Calculated properties

Compound & Symmetry & System & Theory & Remark & Result \\
\hline
baddeleyite-type hafnium dioxide & - & Mg_Hf–Ti_Hf pair, energetically preferred configuration in each charge state & DFT-HSE06 & not checked against measurements & lowest eigenvalue of the elastic dipole tensor in charge state 0 (positive for lattice expansion) -13.1 eV; intermediate principal elastic dipole component, charge 0 (sign convention: positive = expansive) -7.5 eV; largest principal value of the elastic dipole tensor in charge state 0 (positive for lattice expansion) -3.0 eV \\
diamond-cubic Ge & Fd-3m & B on Ge's site next to Bi on Ge's site, in its lowest form at each charge & DFT-r2SCAN & - & lowest eigenvalue of the elastic dipole tensor in charge state 0 (positive for lattice expansion) -3.1 eV; intermediate principal elastic dipole component, charge 0 (sign convention: positive = expansive) -3.1 eV; largest principal value of the elastic dipole tensor in charge state 0 (positive for lattice expansion) -1.0 eV \\
zinc-blende gallium(III) arsenide & - & Cu_Ga–Si_As pair, energetically preferred configuration in each charge state & DD-r2SCAN & the pair may not be bound & min eig(P_ij), elastic dipole tensor, q = -3, E_F − E_VBM = 0 (positive for expansion) -0.9 eV; middle of the three eigenvalues of the elastic dipole P, charge state q = -3, Fermi level pinned at the VBM, P > 0 for expansion -0.9 eV; maximum principal elastic dipole, charge -3, E_F − E_VBM = 0 (positive for expansion) -0.6 eV \\
alpha-Al2O3 & R-3c & Zn on Al's site next to Zr on Al's site, in its lowest form at each charge & DFT-HSE06 & not checked against measurements & lowest eigenvalue of the elastic dipole tensor in charge state 0 (positive for lattice expansion) 21.5 eV; intermediate principal elastic dipole component, charge 0 (sign convention: positive = expansive) 28.0 eV; largest principal value of the elastic dipole tensor in charge state 0 (positive for lattice expansion) 28.0 eV \\
4H-SiC & P63mc & Be on Si's site next to interstitial F, in its lowest form at each charge & DFT-HSE06 & not checked against measurements & lowest eigenvalue of the elastic dipole tensor in charge state 0 (positive for lattice expansion) 5.2 eV; intermediate principal elastic dipole component, charge 0 (sign convention: positive = expansive) 10.4 eV; largest principal value of the elastic dipole tensor in charge state 0 (positive for lattice expansion) 22.6 eV \\
bixbyite indium sesquioxide & Ia3̄ & Mg_In–Mo_In pair, energetically preferred configuration in each charge state & DD-r2SCAN & the supercell may bias an open shell's anisotropy; not checked against measurements & min eig(P_ij), elastic dipole tensor, q = +1, E_F − E_VBM = 0 (positive for expansion) -10.4 eV; middle of the three eigenvalues of the elastic dipole P, charge state q = +1, Fermi level pinned at the VBM, P > 0 for expansion -9.0 eV; maximum principal elastic dipole, charge +1, E_F − E_VBM = 0 (positive for expansion) -7.0 eV \\
zinc telluride (ZnTe) & F4̄3m & V_Te, energetically preferred configuration in each charge state & DFT-HSE06 & not checked against measurements & lowest eigenvalue of the elastic dipole tensor in charge state 0 (positive for lattice expansion) -8.4 eV; intermediate principal elastic dipole component, charge 0 (sign convention: positive = expansive) -1.9 eV; largest principal value of the elastic dipole tensor in charge state 0 (positive for lattice expansion) -1.0 eV \\
monoclinic zirconium oxide & P2₁/c & Ta_Zr–Y_Zr pair, energetically preferred configuration in each charge state & HSEsol & the supercell may bias an open shell's anisotropy; not checked against measurements & min eig(P_ij), elastic dipole tensor, q = -1, E_F − E_VBM = 0 (positive for expansion) 3.3 eV; middle of the three eigenvalues of the elastic dipole P, charge state q = -1, Fermi level pinned at the VBM, P > 0 for expansion 4.0 eV; maximum principal elastic dipole, charge -1, E_F − E_VBM = 0 (positive for expansion) 8.6 eV \\
wurtzite gallium(III) nitride & P6₃mc & Zn_Ga–Zn_Ga pair, energetically preferred configuration in each charge state & DFT-HSE06 & the pair may not be bound; not checked against measurements & min eig(P_ij), elastic dipole tensor, q = -2, E_F − E_VBM = 0 (positive for expansion) 4.2 eV; middle of the three eigenvalues of the elastic dipole P, charge state q = -2, Fermi level pinned at the VBM, P > 0 for expansion 4.4 eV; maximum principal elastic dipole, charge -2, E_F − E_VBM = 0 (positive for expansion) 8.6 eV \\
c-elemental silicon & - & Sb_Si–Nᵢ pair, energetically preferred configuration in each charge state & DFT-HSE06 & - & lowest eigenvalue of the elastic dipole tensor in charge state 0 (positive for lattice expansion) 7.5 eV; intermediate principal elastic dipole component, charge 0 (sign convention: positive = expansive) 8.1 eV; largest principal value of the elastic dipole tensor in charge state 0 (positive for lattice expansion) 19.0 eV \\
HfZrO4 & Pc & Mg on Hf's site next to Si on Hf's site, an ordered alloy, in its lowest form at each charge & DFT-HSE06 & not checked against measurements & min eig(P_ij), elastic dipole tensor, q = -2, E_F − E_VBM = 0 (positive for expansion) 4.5 eV; middle of the three eigenvalues of the elastic dipole P, charge state q = -2, Fermi level pinned at the VBM, P > 0 for expansion 8.5 eV; maximum principal elastic dipole, charge -2, E_F − E_VBM = 0 (positive for expansion) 16.9 eV \\
wurtzite zinc(II) oxide & P6₃mc & In_Zn–V_O pair, energetically preferred configuration in each charge state & DD-r2SCAN & the pair may not be bound; not checked against measurements & min eig(P_ij), elastic dipole tensor, q = +3, E_F − E_VBM = 0 (positive for expansion) 19.5 eV; middle of the three eigenvalues of the elastic dipole P, charge state q = +3, Fermi level pinned at the VBM, P > 0 for expansion 27.7 eV; maximum principal elastic dipole, charge +3, E_F − E_VBM = 0 (positive for expansion) 27.7 eV \\
rutile SnO2 & P42/mnm & Ga on Sn's site next to Ta on Sn's site, in its lowest form at each charge & HSEsol & not checked against measurements & lowest eigenvalue of the elastic dipole tensor in charge state 0 (positive for lattice expansion) -12.5 eV; intermediate principal elastic dipole component, charge 0 (sign convention: positive = expansive) -10.6 eV; largest principal value of the elastic dipole tensor in charge state 0 (positive for lattice expansion) -5.6 eV \\
cubic aluminium arsenide & - & Hf_Al–V_Al pair, in the lowest-energy configuration along its migration path & DFT-PBEsol & not checked against measurements & min eig(P_ij), elastic dipole tensor, q = -2, E_F − E_VBM = 0 (positive for expansion) -9.4 eV; middle of the three eigenvalues of the elastic dipole P, charge state q = -2, Fermi level pinned at the VBM, P > 0 for expansion -5.6 eV; maximum principal elastic dipole, charge -2, E_F − E_VBM = 0 (positive for expansion) -3.7 eV \\
carbon (C) & Fd3̄m & B_C–O_C pair, energetically preferred configuration in each charge state & DD-r2SCAN & - & lowest eigenvalue of the elastic dipole tensor in charge state 0 (positive for lattice expansion) 2.8 eV; intermediate principal elastic dipole component, charge 0 (sign convention: positive = expansive) 3.6 eV; largest principal value of the elastic dipole tensor in charge state 0 (positive for lattice expansion) 27.2 eV \\
zinc-blende indium(III) phosphide & F4̄3m & Mg_In–P_In pair, energetically preferred configuration in each charge state & DFT-HSE06 & - & min eig(P_ij), elastic dipole tensor, q = +1, E_F − E_VBM = 0 (positive for expansion) -8.3 eV; middle of the three eigenvalues of the elastic dipole P, charge state q = +1, Fermi level pinned at the VBM, P > 0 for expansion -7.9 eV; maximum principal elastic dipole, charge +1, E_F − E_VBM = 0 (positive for expansion) -7.1 eV \\
wurtzite aluminium nitride & - & B_Al–Y_Al pair, energetically preferred configuration in each charge state & DD-r2SCAN & not checked against measurements & lowest eigenvalue of the elastic dipole tensor in charge state 0 (positive for lattice expansion) -0.5 eV; intermediate principal elastic dipole component, charge 0 (sign convention: positive = expansive) 5.3 eV; largest principal value of the elastic dipole tensor in charge state 0 (positive for lattice expansion) 21.4 eV \\
rhombohedral LaAlO3 & R-3c & N on O's site next to Si on Al's site, in its lowest form at each charge & DFT-r2SCAN & rough, as the host's stress is far from linear; not checked against measurements & min eig(P_ij), elastic dipole tensor, q = +4, E_F − E_VBM = 0 (positive for expansion) 7.8 eV; middle of the three eigenvalues of the elastic dipole P, charge state q = +4, Fermi level pinned at the VBM, P > 0 for expansion 16.1 eV; maximum principal elastic dipole, charge +4, E_F − E_VBM = 0 (positive for expansion) 33.3 eV \\
body-centered cubic wolfram & - & Pd_W–V_W pair, in the lowest-energy configuration along its migration path & DFT-PBEsol & this method missed its lab check & minimum principal component of the elastic dipole tensor (positive = expansive) -16.0 eV; second-largest principal component of the elastic dipole tensor (positive if the defect expands the lattice) -12.7 eV; highest principal component of the elastic dipole tensor, P_max (positive for expansion of the host) -12.7 eV \\
β-Ga2O3 & C2/m & Be on Ga's site next to Ti on Ga's site, in its lowest form at each charge & DD-r2SCAN & the supercell may bias an open shell's anisotropy; not checked against measurements & min eig(P_ij), elastic dipole tensor, q = -1, E_F − E_VBM = 0 (positive for expansion) -6.0 eV; middle of the three eigenvalues of the elastic dipole P, charge state q = -1, Fermi level pinned at the VBM, P > 0 for expansion -3.5 eV; maximum principal elastic dipole, charge -1, E_F − E_VBM = 0 (positive for expansion) -3.2 eV \\
alpha-calcium difluoride & - & Sc_Ca–V_Ca pair, in the lowest-energy configuration along its migration path & DFT-PBEsol & not checked against measurements & min eig(P_ij), elastic dipole tensor, q = -1, E_F − E_VBM = 0 (positive for expansion) -0.4 eV; middle of the three eigenvalues of the elastic dipole P, charge state q = -1, Fermi level pinned at the VBM, P > 0 for expansion 1.5 eV; maximum principal elastic dipole, charge -1, E_F − E_VBM = 0 (positive for expansion) 1.9 eV \\
zinc-blende gallium(III) antimonide & - & Cuᵢ, in the lowest-energy configuration along its migration path & DFT-r2SCAN & a rival form or path lies close; not checked against measurements & min eig(P_ij), elastic dipole tensor, q = +1, E_F − E_VBM = 0 (positive for expansion) 3.5 eV; middle of the three eigenvalues of the elastic dipole P, charge state q = +1, Fermi level pinned at the VBM, P > 0 for expansion 3.5 eV; maximum principal elastic dipole, charge +1, E_F − E_VBM = 0 (positive for expansion) 5.0 eV \\
rutile germanium oxide & P4₂/mnm & Nb_Ge, energetically preferred configuration in each charge state & DFT-HSE06 & not checked against measurements & min eig(P_ij), elastic dipole tensor, q = +1, E_F − E_VBM = 0 (positive for expansion) 9.5 eV; middle of the three eigenvalues of the elastic dipole P, charge state q = +1, Fermi level pinned at the VBM, P > 0 for expansion 11.3 eV; maximum principal elastic dipole, charge +1, E_F − E_VBM = 0 (positive for expansion) 14.6 eV \\
beta-Si3N4 & P63/m & Ti on Si's site next to a vacancy of N, in its lowest form at each charge & DFT-r2SCAN & the supercell may bias an open shell's anisotropy; not checked against measurements & lowest eigenvalue of the elastic dipole tensor in charge state 0 (positive for lattice expansion) 0.7 eV; intermediate principal elastic dipole component, charge 0 (sign convention: positive = expansive) 2.8 eV; largest principal value of the elastic dipole tensor in charge state 0 (positive for lattice expansion) 4.9 eV \\
zircon-type hafnium orthosilicate & - & La_Hf–Hᵢ pair, energetically preferred configuration in each charge state & HSEsol & not checked against measurements & lowest eigenvalue of the elastic dipole tensor in charge state 0 (positive for lattice expansion) 24.3 eV; intermediate principal elastic dipole component, charge 0 (sign convention: positive = expansive) 27.0 eV; largest principal value of the elastic dipole tensor in charge state 0 (positive for lattice expansion) 32.0 eV \\
hexagonal lanthanum(III) oxide & P3̄m1 & Y_La–Hᵢ pair, energetically preferred configuration in each charge state & DD-r2SCAN & not checked against measurements & min eig(P_ij), elastic dipole tensor, q = +1, E_F − E_VBM = 0 (positive for expansion) -4.3 eV; middle of the three eigenvalues of the elastic dipole P, charge state q = +1, Fermi level pinned at the VBM, P > 0 for expansion -0.5 eV; maximum principal elastic dipole, charge +1, E_F − E_VBM = 0 (positive for expansion) 1.8 eV \\
cubic scandium(III) oxide & - & Mg_Sc–Hᵢ pair, energetically preferred configuration in each charge state & DFT-HSE06 & the pair may not be bound; not checked against measurements & min eig(P_ij), elastic dipole tensor, q = -2, E_F − E_VBM = 0 (positive for expansion) 2.1 eV; middle of the three eigenvalues of the elastic dipole P, charge state q = -2, Fermi level pinned at the VBM, P > 0 for expansion 4.0 eV; maximum principal elastic dipole, charge -2, E_F − E_VBM = 0 (positive for expansion) 5.5 eV \\
cubic zinc(II) selenide & - & V_Se–V_Zn pair, energetically preferred configuration in each charge state & DFT-HSE06 & not checked against measurements & min eig(P_ij), elastic dipole tensor, q = -2, E_F − E_VBM = 0 (positive for expansion) -17.1 eV; middle of the three eigenvalues of the elastic dipole P, charge state q = -2, Fermi level pinned at the VBM, P > 0 for expansion -17.1 eV; maximum principal elastic dipole, charge -2, E_F − E_VBM = 0 (positive for expansion) -9.9 eV \\
periclase (magnesia) & - & Ti_Mg–Hᵢ pair, energetically preferred configuration in each charge state & DFT-r2SCAN & not checked against measurements & min eig(P_ij), elastic dipole tensor, q = +1, E_F − E_VBM = 0 (positive for expansion) 3.3 eV; middle of the three eigenvalues of the elastic dipole P, charge state q = +1, Fermi level pinned at the VBM, P > 0 for expansion 7.5 eV; maximum principal elastic dipole, charge +1, E_F − E_VBM = 0 (positive for expansion) 7.5 eV \\
alpha-quartz silicon dioxide & P3₂21 & Ga_Si–N_O pair, energetically preferred configuration in each charge state & DFT-HSE06 & the supercell may bias an open shell's anisotropy; depends on the cell's size; not checked against measurements & min eig(P_ij), elastic dipole tensor, q = +1, E_F − E_VBM = 0 (positive for expansion) -22.1 eV; middle of the three eigenvalues of the elastic dipole P, charge state q = +1, Fermi level pinned at the VBM, P > 0 for expansion 5.9 eV; maximum principal elastic dipole, charge +1, E_F − E_VBM = 0 (positive for expansion) 11.6 eV \\